DFT results

| compound | symmetry | case | functional | result |
|---|---|---|---|---|
| (11-20) Al4 As4 Cd1 Se1 surface | #160 | 8.1 Å slab | HSE06 | mean nearest-neighbour (NN) spacing 2.435 Å; slab thickness d between the centres of the outermost atoms 6.851 Å; minimum interatomic distance 2.352 Å |
| (100) As1 Na1 S2 surface | #15 | 13.2 Å slab | HSE06 | mean nearest-neighbour (NN) spacing 2.364 Å; slab thickness d between the centres of the outermost atoms 12.72 Å; minimum interatomic distance 2.210 Å |
| (10-10) Co2 Cu1 Ti3 surface | #164 | 7.2 Å slab | PBEsol | mean nearest-neighbour (NN) spacing 2.347 Å; slab thickness d between the centres of the outermost atoms 5.799 Å; minimum interatomic distance 2.207 Å |
| Hf3 Pd2 Ru1 | - | film with its surfaces parallel to the (110) planes, roughly 9 Å in thickness, outermost Pd sites occupied by Rh | PBEsol | mean nearest-neighbour (NN) spacing 2.698 Å; vertical distance between the top and bottom atoms 6.925 Å; distance from a substituted site to the nearest host atom in the film 2.600 Å |
| (010) Al1 Cu4 Zn1 surface | #12 | 3.5 Å slab | r2SCAN | mean nearest-neighbour (NN) spacing 2.469 Å; slab thickness d between the centres of the outermost atoms 1.834 Å; minimum interatomic distance 2.455 Å |
| (100) C1 Hf2 N1 Zr2 surface | #65 | 7.5 Å slab | r2SCAN | mean nearest-neighbour (NN) spacing 2.225 Å; slab thickness d between the centres of the outermost atoms 6.617 Å; minimum interatomic distance 2.175 Å |
| (001) Ba1 O4 S1 surface | #62 | 3.6 Å slab | HSE06 | mean nearest-neighbour (NN) spacing 1.687 Å; slab thickness d between the centres of the outermost atoms 2.458 Å; minimum interatomic distance 1.466 Å |
| TaIr5 | Cmmm | (100) surface, 5.8 Å film | r2SCAN | mean nearest-neighbour (NN) spacing 2.661 Å; slab thickness d between the centres of the outermost atoms 3.855 Å; minimum interatomic distance 2.645 Å |